Calculated properties

r2SCAN run on ZrCuSiAs in P4/nmm, tetragonal, Ge_{As} defect, 1 out of 8 finished: a-axis length = 3.660 Å, c lattice constant = 9.638 Å, average of the 8 shortest interatomic distances from the doping site = 2.622 Å, ΔV_atom/V_atom = -0.274 %
PBEsol run on Hf2WTi2C5 in R3m, rhombohedral, B_{C} defect (site 1 of 5), with 20% boron finished: a-axis length = 3.144 Å, c lattice constant = 38.88 Å, average of the 6 shortest interatomic distances from the doping site = 2.301 Å, ΔV_atom/V_atom = 2.077 %
PBEsol run on wurtzite InN in P63mc finished: a-axis length = 3.531 Å, c lattice constant = 5.703 Å, mass density = 6.947 g/cm^3, mean distance to the closest neighbouring atom = 2.152 Å, shortest interatomic distance = 2.152 Å; vs experiment: a = 3.533, c = 5.693 Å (300 K), density = 6.78 g/cm³ (wurtzite)
PBE run on GaAl3PAs3 in R3m, rhombohedral finished: a-axis length = 4.015 Å, c lattice constant = 39.33 Å